{"formula": "KLa₂NbO₆", "sg": "C2/m, monoclinic", "xc": "HSE06", "distance from potassium to the closest atom in its first coordination shell [angstrom]": 2.623, "longest K bond length in the first coordination shell [angstrom]": 3.044}